Computed values

G0W0 from r2SCAN run on Mg2SiB48C2 (C222, #21), start: r²SCAN finished: smallest direct quasiparticle gap from G0W0 on top of r2SCAN = 2.53 eV, lowest direct bandgap relative to the fundamental bandgap (one-shot GW from r2SCAN) = 0.17 eV
r2SCAN+U run on Cu2NiWO5 (C2) finished: magnetic moment per atom = 0.0 μB per atom
derived from diffusion Monte Carlo on cohesion (with LDA's fixed nodes) and from the RPA on formation and cohesion (on r2SCAN's orbitals) run on SrCa(CO3)2 (R-3, #148) finished: cohesive energy missed by the RPA = 0.34 eV per atom
r2SCAN+rVV10 run on Ca2PbSnTeSe3 (R3m, #160) finished: magnetic moment per atom = 0.0 μB per atom
r2SCAN+rVV10 run on CaY2OTe3 (Imm2) finished: rigidity modulus = 12 GPa, modulus of elasticity in tension = 34 GPa
r2SCAN run on ScNbTcIn (I-4m2) finished: calculated bandgap = 0.0 eV
PBEsol run on Ni2Pd4Te (P4/mmm) finished: K0 = 160 GPa
r2SCAN run on ScAl2N3 (Imm2, #44) finished: density = 3.59 g/cc, E_compound − E_competing phases = 50 meV atom⁻¹, atomisation energy per atom = 6.03 eV per atom
r2SCAN run on CuPt2ScO6 (P-1, #2) finished: formation enthalpy = -1.4 eV per atom
r2SCAN+U+rVV10 run on NaFe2Cl8 (C2/m, #12) finished: magnetic moment per atom = 0.0 μB per atom
HSE06 run on Na9In6VS16 (P2) finished: magnetic moment per atom = 0.0 μB per atom
PBEsol run on Ti4Mn4Al (R-3, #148) finished: volume per atom = 13 Å^3/atom